ordered CuGaSe₀.₅S₁.₅(201̄) surface [C2], top layer Cu, then S, from the bulk band edges | r2SCAN | electron affinity (EA): 4.09 eV
CrAsO₄(010) surface [Pnma], top layer half a plane of Cr, then O, from the bulk band edges | HSE06 | electron affinity (EA): 2.99 eV
TaVO₅(100) surface [Pnma], top layer O, then V, from the bulk band edges | r2SCAN | electron affinity (EA): 6.19 eV
AgCuGa₂O₄(101̄0) surface [P6̄m2], top layer CuO₂, then 2 Ga, from the bulk band edges | r2SCAN | electron affinity (EA): 4.54 eV
beta-MnSe(110) surface, top layer MnSe, then MnSe, from the bulk band edges | r2SCAN | electron affinity (EA): 3.89 eV
marcasite LiO₂(101) surface, top layer O, then Li, from the bulk band edges | r2SCAN | electron affinity (EA): 4.48 eV
Mg₂Co₃O₈(001) surface [P1̄], top layer Mg, then 4 O, from the bulk band edges | HSE06 | electron affinity (EA): 5.14 eV
Ca₃In₂P₄(100) surface [Pnnm], top layer half a plane of Ca, then In, from the bulk band edges | r2SCAN | electron affinity (EA): 2.46 eV
melilite-type Sr₂ZnSi₂O₇(110) surface, top layer Sr, then 2 O, from the bulk band edges | HSE06 | electron affinity (EA): 0.28 eV
Rb2WO4 [C2/m], (001) surface, ending in 2 O over W, from the bulk band edges | r2SCAN | electron affinity (EA): 1.98 eV
AgMgF3 [R-3c], (10-14) surface, ending in F over AgMgF, from the bulk band edges | r2SCAN | electron affinity (EA): 4.28 eV
Ba₇B₄S₁₃(001) surface [C2/c], top layer half a plane of S, then S, from the bulk band edges | HSE06 | electron affinity (EA): 2.50 eV
K2NiF4-type Ca₂GeO₄(001) surface [I4/mmm], top layer O, then Ca, from the bulk band edges | HSE06 | electron affinity (EA): 0.24 eV
antifluorite Li₂Se(110) surface, top layer Li₂Se, then Li₂Se, from the bulk band edges | r2SCAN | electron affinity (EA): 2.02 eV
BaZn(CO₃)₂(101̄4) surface [R3̄], top layer O, then O and CO, from the bulk band edges | r2SCAN | electron affinity (EA): 1.81 eV
BiCu₂O₄(110) surface [I4₁/a], top layer O, then 2 Cu, from the bulk band edges | r2SCAN | electron affinity (EA): 5.53 eV
cubic K₂SiF₆(111) surface [Fm3̄m], top layer K, then 3 F, from the bulk band edges | r2SCAN | electron affinity (EA): -0.26 eV
SnSiS₃(010) surface [P2₁/c], top layer S, then Sn, from the bulk band edges | r2SCAN+rVV10 | electron affinity (EA): 3.84 eV
Na₂Pd(NO₃)₄(100) surface [P2₁/c], top layer O, then O and N, from the bulk band edges | HSE06 | electron affinity (EA): 3.60 eV
ordered Ge₀.₁₂₅Si₀.₈₇₅(100) surface [P4̄3m], top layer GeSi, then 2 Si, from the bulk band edges | HSE06 | electron affinity (EA): 4.16 eV
BeCdSi2As4 [I-4], (101) surface, ending in Cd over As, from the bulk band edges | r2SCAN | electron affinity (EA): 3.52 eV
ordered Ga₀.₂₅Al₀.₇₅P(210) surface [P4̄3m], top layer half a plane of GaAl, then 2 P, from the bulk band edges | r2SCAN | electron affinity (EA): 3.77 eV
ordered Cd₀.₅Zn₀.₅Se(101) surface [I4̄2d], top layer half a plane of Se, then Zn, from the bulk band edges | r2SCAN+rVV10 | electron affinity (EA): 5.12 eV
ordered AgIn₀.₅Al₀.₅Te₂(001) surface [I4̄], top layer half a plane of AgIn, then 2 Te, from the bulk band edges | r2SCAN+rVV10 | electron affinity (EA): 4.53 eV
Zn₂O(SO₄) [C2/m], (201̄) facet, top layer O, then 2 Zn, from the bulk band edges | HSE06 | electron affinity (EA): 3.63 eV
SrB4O7 [Pmn21], (100) surface, ending in half a plane of SrO over B, from the bulk band edges | HSE06 | electron affinity (EA): -3.06 eV
CuInTeS(110) surface [Cc], top layer Te, then In, from the bulk band edges | r2SCAN+rVV10 | electron affinity (EA): 4.41 eV
GaBr₂(100) surface [Pnna], top layer Ga, then half a plane of Br and 2 Br, from the bulk band edges | r2SCAN+rVV10 | electron affinity (EA): 3.19 eV
Sr9Cu2Zn4O14 [C2/m], (001) surface, ending in Zn over O, from the bulk band edges | r2SCAN | electron affinity (EA): 2.01 eV
BaHf₂O₅(001) surface [C2/m], top layer half a plane of Ba, then O, from the bulk band edges | r2SCAN | electron affinity (EA): 0.15 eV
Ba₄Mn₃O₁₀(010) surface [Cmce], top layer BaO, then Mn, from the bulk band edges | HSE06 | electron affinity (EA): 0.97 eV
Ba₄TiRu₃O₁₂(101̄1) surface [R3̄m], top layer Ti, then Ba, from the bulk band edges | r2SCAN | electron affinity (EA): 2.99 eV